Computed values

At the r2SCAN+U level, LiCo2P3O10 (P21/m) shows a C46 of 3.2 GPa.
At the r2SCAN level, Al4Ga2CuLa (P4/mmm) shows a product of resistivity and electron mean free path along the least favourable axis of 29.6 ×10⁻¹⁶ Ω m².
At the r2SCAN level, GaY4TeS2 (P2/m) (remark: metallic, and in good metals electrons carry most of the heat) shows a bulk/shear modulus ratio of 1.72, a longitudinal elastic wave velocity (vl) of 4.99 km/s, a S-wave velocity VS of 2.86 km/s, an average sound speed v_avg of 3.17 km/s, a θ_Debye of 326 K and a minimum phonon thermal conductivity of 0.71 W m⁻¹ K⁻¹.
At the r2SCAN level, GaCuZrSc (F-43m) shows a total magnetic moment per atom of 0.2 μB per atom.
According to r2SCAN, LaGaP2O8 (P-3) has an average Bader charge of La of 2.30 e, an average Bader charge of Ga of 2.14 e, an average Bader charge of P of 3.89 e and an average Bader charge of O of -1.53 e.
According to r2SCAN, Mo2W4NbTa (P-4m2) has a volume per atom of 16 Å³/atom.
According to r2SCAN, ZrHf2Sc (Imm2) has a dNN(Sc–Hf) of 3.14 angstrom and a dNN(Hf–Zr) of 3.15 angstrom.
At the r2SCAN level, GaNi2Mg2 (C2/c) shows an unscreened intraband plasma energy of 3.95 eV, a smallest principal Drude plasma energy ħω_p of 3.08 eV, a lowest plasmon energy ħω_pl of 14.02 eV, a plasmonic figure of merit −ε′/ε″ at 633 nm of 0.37, a percentage of solar radiation absorbed by an opaque slab of 37 % and a daylight transmittance of a 10 nm film of 27 %.
At the r2SCAN+U level, V3Fe3NaO12 (P1) shows a hole effective mass along [100] of 12 m_0.
According to r2SCAN, TaNaTeO6 (P-31c) has a r2SCAN gap without SOC of 3.11 eV.
According to r2SCAN shifted to the HSE06 gap, Bi2Mg6AsN (Fm-3m) has a linear absorption coefficient (direct transitions, 589 nm) of 26 per μm and an ideal solar conversion efficiency of a 0.5 micron thick PV cell without phonon-assisted absorption of 22.9 %.
At the r2SCAN+rVV10 level, Ba3O2Br2 (C2/m) shows an average Bader charge of Ba of 1.50 e, an average Bader charge of O of -1.44 e and an average Bader charge of Br of -0.81 e.